{"formula": "layered hexagonal (held flat) Al0.67Sc0.33N with Gd on 12.5% of the cation sites", "case": "stress-free, one quasi-random Al26Sc16Gd6N48 cell", "xc": "HSE06 on r²SCAN+rVV10 geometries", "remark": "not checked against measurements; 4f levels left out", "highest filled level relative to the wurtzite phase's (aligned at the anions) [eV]": 1.19, "lowest empty level relative to the wurtzite phase's (aligned at the anions) [eV]": -0.81}
{"formula": "gas-phase ligand exchange Ru(acac)2(CO)2 + Si2H6 → RuH(acac)(CO)2 + CH3C(O)CHC(CH3)OSiH2SiH3", "case": "acac: acetylacetonate", "xc": "ωB97X-D3(BJ)", "activation entropy at 298 K and 1 bar (from separated reactants, singlet path) [J/(mol K)]": -166.5, "zero-point contribution to the activation enthalpy (from separated reactants, singlet path) [kJ/mol]": 4.6}
{"formula": "anatase cell of 8 TiO₂ units with 1 of its titanium atoms replaced by carbon", "case": "stress-free, space group P1, the ideal anatase cell's axes a ≤ b, single domain at 0 K and fixed strain", "xc": "r²SCAN+rVV10 with PBEsol's Born charges and ε∞", "remark": "this method missed its lab check; the cell is polar, so this may be a frozen ferroelectric's response", "mean static permittivity": 32.5, "static permittivity along a": 34.6, "static permittivity along b": 41.0, "static permittivity along c": 21.8}
{"formula": "Ga₂O₃ (amorphous)", "case": "13 O atoms (those within 4 Å of the defect) at an O vacancy holding one H (charge -1; as H on metal; the missing O was bonded to 3 Ga; nearest metals Ga at 1.6 Å, Ga at 1.9 Å, Ga at 2.4 Å, Ga at 3.2 Å and Ga at 3.5 Å)", "xc": "DFT (r2SCAN)", "remark": "not checked against measurements; a learned potential made the glass; metals trap two of the electrons, and in HSE06 such forms are almost never as stable as charge +1; without the cell's charged background, about 0.2 eV higher per unit of positive charge", "mean initial-state O 1s binding-energy shift (relative to the same atoms without the defect) [eV]": 0.04}